DFT results

Q: What does ωB97X-D3(BJ) give for gaseous Ba(OH) (name: hydroxobarium)?
A: The Ba-O distance is 2.194 Å.

Q: What does r2SCAN meta-GGA give for Au_Cu at the (111) CTB in Cu (space group No. 225) (remark: this method missed its lab check)?
A: The change in the fault energy per 1% of sites (estimated for a dilute random solution) is -0.2 mJ/m².

Task: estimate the r2SCAN with semicore states result for an O atom (bonded to 2 In and 1 Ga at 1.83 to 2.12 Å) in a-InGaZnO (In:Ga:Zn = 3:1:1) (defect-free quenched configuration #3) (remark: such values missed their lab check; a learned potential made the glass).
Answer: quadrupole coupling C_Q of ¹⁷O 4.48 MHz

Task: estimate the HSE06 ΔSCF on r2SCAN+rVV10 geometries result for a C atom (in CH3O3S; bonded to 3 H and S) of reacted MeSO3H (split into CH3O3S (on Hf) and H (on O)) on amorphous HfO₂ bearing 6.7 OH groups per square nanometer (0.84 nm⁻² coverage) (remark: not checked against measurements; one small patch, and a learned potential made the glass; other products may be lower).
Answer: core-level C 1s binding-energy shift (relative to C bonded to 3 H and S in gaseous MeSO3H) -1.74 eV

Q: What does transition-state theory on ωB97M-V//PBE0-D3(BJ) give for the gas-phase reaction Ta(NtBu)H(NEtMe)2 → Ta(NtBu)(NEtMe) + HNEtMe (remark: not checked against measurements; the saddle lies below the separated products)?
A: The log10 of the high-pressure rate constant in s⁻¹ (200 °C) is -17.5, the log10 of the high-pressure rate constant in s⁻¹ (300 °C) is -11.1 and the log10 of the high-pressure rate constant in s⁻¹ (400 °C) is -6.6.

Task: estimate the PBE0-D3(BJ)//ωB97X-D3(BJ) result for gaseous ZnHPh (name: hydrido(phenyl)zinc) (remark: not checked against measurements).
Answer: vertical ionization energy 8.98 eV and adiabatic ionization energy 8.62 eV

Task: estimate the scalar-relativistic r2SCAN result for the phosphorus–platinum neutral-atom pair in isolation (unrestricted formalism, lowest electronic state obtained).
Answer: net number of unpaired spins (0.6 Å apart) 1, net number of unpaired spins (0.7 Å apart) 1, net number of unpaired spins (0.8 Å apart) 1, net number of unpaired spins (0.9 Å apart) 3, net number of unpaired spins (1 Å apart) 3 and net number of unpaired spins (1.1 Å apart) 3

Q: What does ωB97M-V/C-PCM//B3LYP-D4 give for the aqueous cleavage of the Si-O bond of Si(OH)3-OSO2OH (a cluster model of SiO2 in sulfuric acid) by H3PO4 (with 3 extra explicit water molecules and 1 M etchant, via an associative route) (remark: this method missed its lab check; the change with temperature is unreliable)?
A: The log10 of the Eyring rate per bond in s⁻¹ (80 °C, 1 mol/L of etchant) is 7.3 and the log10 of the Eyring rate per bond in s⁻¹ (160 °C, 1 mol/L of etchant) is 6.9.

Task: estimate the DD-PBE0 on HSE06 geometries result for C on O's site next to F on O's site in β-Ga2O3 (space group C2/m) (charge 0, spin 1/2, on the O site with 3 Ga at a mean 1.91 Å and the O site with 3 Ga at a mean 1.87 Å, about C1 symmetry, nucleus: Ga with 1 C at 1.87 Å and 3 O at 1.87 to 1.90 Å, 1.87 Å from the atom with the most spin) (remark: this charge is never the stable one).
Answer: quadrupole coupling eQVzz/h of ⁶⁹Ga -43.5 MHz and net spin on the atom (in its Voronoi cell) 0.013 electrons

Task: estimate the PBE0-D3(BJ)/SMD//B3LYP-D4 result for the aqueous oxidation of the Si-H bond of Si(OSiH3)(SiH3)(OH)-H (a cluster model of silicon with oxygen) by H2O2 (microsolvated by 3 additional H2O, c(etchant) = 1 mol/L, oxidation in multiple steps) (remark: this method missed its lab check; the change with temperature is unreliable).
Answer: log10 of the Eyring rate per bond in s⁻¹ (80 °C, 1 mol/L of etchant) -2.8

Task: estimate the r2SCAN with HSE06 band edges result for interstitial Ar in anatase TiO₂ (best-case growth conditions for incorporation, μ_Ar = 0 eV with the elemental standard state as zero) (remark: a lower state may be missing; the guest may have taken a host atom's site; not checked against measurements).
Answer: formation energy with Fermi level at valence band top (charge +2) 1.73 eV and formation energy with Fermi level in mid gap 5.36 eV

Q: What does PBE0-D3(BJ)//ωB97X-D3(BJ) give for the gas-phase dissociative electron attachment e⁻ + MoF5(SMe) → MoF5⁻ + SMe (remark: not checked against measurements)?
A: The thermochemical threshold energy at 0 K is -1.85 eV.

Task: estimate the binary-encounter-Bethe (BEB) theory on Hartree-Fock orbitals with an ωB97M-V threshold result for gaseous SnF(OH)3 (name: fluorotrihydroxotin) (remark: not checked against measurements).
Answer: electron-impact ionization rate coefficient (Maxwellian electrons, kT = 2 eV) 4.4e-17 m³/s, electron-impact ionization rate coefficient (Maxwellian electrons, kT = 3 eV) 6e-16 m³/s, electron-impact ionization rate coefficient (Maxwellian electrons, kT = 5 eV) 5.9e-15 m³/s and electron-impact ionization rate coefficient (Maxwellian electrons, kT = 10 eV) 4.2e-14 m³/s

Task: estimate the DFT-LDA result for Al-substituted rutile TiO₂ (16-f.u. supercell, 2 Al_Ti, 1 oxygen vacancy) (lowest arrangement found, (101) film at 0% biaxial strain, space group Fmm2, the ideal rutile cell's axes) (remark: the same calculation in r2SCAN+rVV10 missed its lab check; functionals give different space groups; for one orientation of the dopants; the cell is polar, so this may be a frozen ferroelectric's response; r2SCAN+rVV10 missed a lab check of how strain shifts anatase's soft mode; undoped rutile TiO2 comes out much too soft).
Answer: soft-mode frequency along a 84 cm-1, soft-mode frequency along b 84 cm-1, soft-mode frequency along c 56 cm-1, soft-mode share of the ionic permittivity along a 0.38, soft-mode share of the ionic permittivity along b 0.38 and soft-mode share of the ionic permittivity along c 0.70

Task: estimate the rev-vdW-DF2 result for SiI on the Si-terminated C49-TiSi₂(021) surface (a < c < b).
Answer: shortest bond from adsorbate Si to surface Si 2.52 Å, shortest bond from adsorbate Si to surface Ti 2.68 Å and Si-I bond length within the adsorbate 2.49 Å

Task: estimate the RPBE-D3//r2SCAN+rVV10 result for HexSH adsorbed on bare monoclinic WO3(001) (molecular adsorbate, areal density 0.92 nm⁻²) (remark: not checked against measurements).
Answer: adsorption energy (negative if bound) -1.20 eV

Q: What does LAK on r2SCAN geometries give for a Zn atom (bonded to 4 O; 3.41 Å from the defect) at an O vacancy holding two H (charge +2; as one H on metal and a hydroxyl; the missing O was bonded to 3 In and 1 Zn; nearest metals Zn at 1.9 Å, In at 2.0 Å, In at 2.3 Å, In at 2.9 Å and Zn at 3.7 Å) in a-InGaZnO (In:Ga:Zn = 1:1:2) (remark: such values missed their lab check; a learned potential made the glass)?
A: The quadrupole coupling C_Q of ⁶⁷Zn is -13.0 MHz.

Task: estimate the rev-vdW-DF2 with HSE06 band edges result for Ge on Si's site in HfSiO4 (space group I41/amd) (with the pure elements as reservoirs) (remark: not checked against measurements).
Answer: formation energy with Fermi level in mid gap 4.05 eV and most stable charge with Fermi level in mid gap 0.00 e

Q: What does RPBE on rescaled r2SCAN geometries give for a free-standing [10-10] nanowire (d = 0.46 nm) of TaN (space group No. 187) (Ta₄N₄ per period, 8 atoms in total) (remark: partly reconstructed from the ideal cut)?
A: The density of states at the Fermi level (broadened, with the Fermi level inside its gap) is 0.0001 states/(eV atom).

Task: estimate the ωB97M-V/C-PCM//B3LYP-D4 with no outer waters and a literature proton hydration energy result for the deprotonation of [Zn(C₂H₃N₃)(H₂O)₅]²⁺ in water to give [Zn(C₂H₂N₃)(H₂O)₅]⁺ and H⁺ (ligand, in any protonation state: 1,2,4-triazole) (remark: the same calculation in ωB97M-V/SMD missed its lab check).
Answer: pKa at 25 °C 5.1

Task: estimate the optB88-vdW//rev-vdW-DF2 result for the conversion of adsorbed Mo(NH₃)Br₃ to adsorbed Mo(HBr)(NH₂)Br₂ on Mo/N-terminated β-Mo₂N(001) (remark: this method puts whole depositions too far uphill).
Answer: reaction energy (each species adsorbed separately) 1.27 eV

Task: estimate the LAK on r2SCAN geometries result for an H atom (neighbours Ga at 1.58 Å (which has 3 O), Zn at 2.02 Å (3 O), Zn at 2.12 Å (4 O); nearest O at 2.38 and 2.72 Å) at an O vacancy holding one H (charge 0; as H on metal; the missing O was bonded to 1 Ga and 3 Zn; nearest metals Ga at 1.8 Å, Zn at 2.0 Å, Zn at 2.0 Å, Zn at 2.6 Å and In at 3.3 Å) in a-InGaZnO (In:Ga:Zn = 1:3:6) (remark: not checked against measurements; a learned potential made the glass; this form is never the stable one in HSE06).
Answer: isotropic ¹H hyperfine coupling 2.4 MHz, principal ¹H hyperfine value (smallest in size) 1.3 MHz, principal ¹H hyperfine value (middle in size) 1.5 MHz and principal ¹H hyperfine value (largest in size) 4.5 MHz

Q: What does a collision-limit estimate on ωB97M-V//PBE0-D3(BJ) give for the gas-phase reaction SeHF → SeH + F (remark: not checked against measurements)?
A: The log10 of an upper bound on the high-pressure rate constant in s⁻¹ (200 °C) is -19.6, the log10 of an upper bound on the high-pressure rate constant in s⁻¹ (300 °C) is -13.4 and the log10 of an upper bound on the high-pressure rate constant in s⁻¹ (400 °C) is -9.1.

Q: What does HISS give for a missing O atom in InGaZnO₄ (space group No. 10) (cation-ordered structure, O site coordinated by 3 In + 1 Zn, average distance 2.12 Å, total magnetic moment 0 μB for q = +2 and 1 μB for q = +1, metastable configuration for q = +2) (remark: one charge is never the lowest (negative U))?
A: The mass-weighted displacement ΔQ between the charge states (+2/+1) is 4.13 amu^½ Å and the largest displacement of an atom between the charge states (+2/+1) is 0.22 Å.

Task: estimate the ωB97M-V//ωB97X-D3(BJ) result for the gas-phase dissociative electron attachment e⁻ + SiCpF3 → SiF3 + Cp⁻ (remark: not checked against measurements).
Answer: thermochemical threshold energy at 0 K 1.76 eV

Q: What does r2SCAN meta-GGA give for an O atom (neighbours Ga at 1.78 Å (which has 3 O), Zn at 1.96 Å (5 O), Zn at 2.03 Å (4 O); 3.0 Å from the defect) at an O vacancy (charge +1; the missing O was bonded to 1 In and 3 Ga; nearest metals Ga at 1.6 Å, Ga at 1.8 Å, Ga at 2.3 Å, In at 2.4 Å and Ga at 3.2 Å) in a-InGaZnO (In:Ga:Zn = 1:3:2) (remark: not checked against measurements; a learned potential made the glass; this form is never the stable one in HSE06)?
A: The isotropic ¹⁷O hyperfine coupling is -30.3 MHz, the principal ¹⁷O hyperfine value (smallest in size) is -11.4 MHz, the principal ¹⁷O hyperfine value (middle in size) is -11.6 MHz and the principal ¹⁷O hyperfine value (largest in size) is -67.8 MHz.

Task: estimate the transition-state theory on r2SCAN+rVV10 result for the reaction MoCl5 → MoCl4* + Cl* at a full inhibitor layer of 1-hexyne (bound by BuCCH → C6H9* + ½ H2; 5.4 per nm²), less one molecule per cell, on bare W(110) (1.48 nm² cell, gas at 10 Pa) (remark: not checked against measurements; an unconfirmed saddle; other bonds change too; the adsorbed precursor is ionized, so this holds only at about one per cell; the inhibitors move aside, over an unknown barrier; the product can fall back, so it assumes a further step that takes 1 s; the top may be a constrained point on the way into the layer; with estimated vibrations).
Answer: log10 of the net rate per site in s⁻¹, ignoring competing reactions (250 °C) -5.1, log10 of the net rate per site in s⁻¹, ignoring competing reactions (400 °C) -7.1 and log10 of the net rate per site in s⁻¹, ignoring competing reactions (550 °C) -8.3

Q: What does HSE06 hybrid DFT give for an As antisite on the Al site in AlAs (lowest-energy structure taken separately for each charge) (remark: not checked against measurements)?
A: The change in formation energy at a hydrostatic volume change of -1.5% (charge 0) is 62 meV, the change in formation energy at a hydrostatic volume change of +1.5% (charge 0) is -62 meV, the change in formation energy at -2% biaxial strain in the (001) plane (charge 0) is 70 meV, the change in formation energy at +2% biaxial strain in the (001) plane (charge 0) is -101 meV, the change in formation energy at -1% strain under uniaxial stress along [110] (charge 0) is 15 meV and the change in formation energy at +1% strain under uniaxial stress along [110] (charge 0) is -28 meV.

Q: What does transition-state theory on r2SCAN+rVV10 give for isopropoxodimethylaluminium adsorbed on a full inhibitor layer of bis(dimethylamino)dimethylsilane (bound by SiMe2(NMe2)2 + H* → SiC4H12N* + C2H7N; 1.8 per nm²) on amorphous Al2O3 with 7.2 OH per nm² (1.11 nm² cell) (remark: not checked against measurements; one patch of a glass that a learned potential made; the slab has a lower form; with estimated vibrations)?
A: The Arrhenius activation energy of molecular desorption (250 °C) is 1.94 eV, the log10 of the prefactor of molecular desorption in s⁻¹ (250 °C) is 21.5, the log10 of the rate constant of molecular desorption in s⁻¹ (150 °C) is -1.7, the log10 of the rate constant of molecular desorption in s⁻¹ (250 °C) is 2.7 and the log10 of the rate constant of molecular desorption in s⁻¹ (350 °C) is 5.7.

Q: What does ωB97M-V//ωB97X-D3(BJ) give for the NO⁺ + Br dissociation pathway of isolated BrNO⁺ (remark: not checked against measurements)?
A: The dissociation energy at 0 K is 0.52 eV.

Task: estimate the r2SCAN meta-GGA result for an O atom (bonded to 1 In and 2 Zn; 3.45 Å from the defect) at an O vacancy holding one H (charge +1; as H on metal; the missing O was bonded to 1 Ga and 2 Zn; nearest metals Ga at 1.8 Å, Zn at 2.0 Å, Zn at 2.3 Å, Zn at 2.9 Å and Zn at 3.2 Å) in a-InGaZnO (In:Ga:Zn = 5:1:3) (remark: such values missed their lab check; a learned potential made the glass).
Answer: quadrupole coupling C_Q of ¹⁷O -1.97 MHz and field-gradient asymmetry η 0.50

Q: What does rev-vdW-DF2//r2SCAN+rVV10 give for initially bare Ag(111), after adsorbing 4.6 I per nm² (0.86 nm² cell) (remark: r2SCAN+rVV10 missed its lab check on level shifts)?
A: The work function is 5.09 eV and the change in work function from the unmodified surface is 0.36 eV.